First-principles data

Q: What does SevenNet-0 (machine-learned potential) give for AlSb (space group Pmmn, #59) (biaxially strained by +1.6% in the (100) plane, cell otherwise fixed) (remark: doubtful)?
A: The strain energy is 4.230 meV per atom and the mean in-plane stress (negative in compression) is 1.811 GPa.

Task: estimate the PET-OMAD-S+D3(BJ) (machine-learned potential) result for MoS4W (space group P-6m2, #187) (+1% [0001] uniaxial strain).
Answer: strain energy 0.468 meV per atom and uniaxial tensile stress (negative in compression) 0.896 GPa

Task: estimate the PBE+D3(BJ) result for trigonal Se (space group P3_221, #154) (under biaxial strain of +1.6% in the (10-10) plane).
Answer: strain energy 2.185 meV per atom and mean in-plane stress (negative in compression) 1.074 GPa

Q: What does EAM (force field) give for CoCuNi (space group P3m1, #156) (under biaxial strain of -0.75% in the (10-10) plane)?
A: The strain energy is 1.168 meV per atom and the mean in-plane stress (negative in compression) is -2.229 GPa.

Q: What does GGA-PBE give for BaO6SrTa2 (space group Amm2, #38) (+0.8% [100] uniaxial strain)?
A: The strain energy is 0.588 meV per atom and the uniaxial tensile stress (negative in compression) is 1.883 GPa.

Task: estimate the r²SCAN result for CdHg3MgTe6Zn (space group P1, #1) (+2.4% [010] uniaxial strain).
Answer: strain energy 2.438 meV per atom and uniaxial tensile stress (negative in compression) 0.999 GPa

Q: What does MEAM (force field) give for Ni3Pt5 (space group Cmm2, #35) (under biaxial strain of -1% in the (100) plane)?
A: The strain energy is 2.826 meV per atom and the mean in-plane stress (negative in compression) is -3.335 GPa.

Q: What does GGA-PBEsol give for IrMoO5 (space group Amm2, #38) (biaxially strained by +1.6% in the (001) plane, cell otherwise fixed) (remark: doubtful)?
A: The strain energy is 11.31 meV per atom.

Q: What does GGA-PBEsol give for AlGaSb2 (space group P3m1, #156) (biaxially strained by +2% in the (11-20) plane, cell otherwise fixed)?
A: The strain energy is 8.601 meV per atom and the mean in-plane stress (negative in compression) is 2.317 GPa.

Q: What does GGA-PBE give for Hg2S2SeZn (space group P3m1, #156) (-3% [1-100] uniaxial strain)?
A: The strain energy is 3.165 meV per atom and the uniaxial tensile stress (negative in compression) is -1.316 GPa.

Q: What does SevenNet-0+D3(BJ) (machine-learned potential) give for LaNdO3 (space group P3m1, #156) (under biaxial strain of -1% in the (0001) plane)?
A: The strain energy is 2.110 meV per atom and the mean in-plane stress (negative in compression) is -2.204 GPa.

Q: What does GGA-PBEsol give for NiPtS2 (space group Pmmm, #47) (under biaxial strain of +1.5% in the (001) plane)?
A: The strain energy is 3.405 meV per atom and the mean in-plane stress (negative in compression) is 2.296 GPa.

Q: What does SCAN give for SiSn7 (space group P3m1, #156) (under biaxial strain of +0.75% in the (0001) plane)?
A: The strain energy is 1.133 meV per atom and the mean in-plane stress (negative in compression) is 0.713 GPa.

Q: What does SevenNet-l3i5 (machine-learned potential) give for Co8NbTi2W (space group Pmm2, #25) (biaxially strained by +2% in the (010) plane, cell otherwise fixed)?
A: The strain energy is 13.64 meV per atom and the mean in-plane stress (negative in compression) is 8.331 GPa.

Q: What does GGA-PBEsol give for LaLuRu6Si4 (space group P6/mmm, #191) (under biaxial strain of -1% in the (0001) plane) (remark: doubtful)?
A: The strain energy is 3.358 meV per atom.

Task: estimate the GGA-PBEsol result for Ag3Sb (space group P-6m2) (-2% biaxial strain in the (0001) plane).
Answer: strain energy 7.697 meV per atom and mean in-plane stress (negative in compression) -3.275 GPa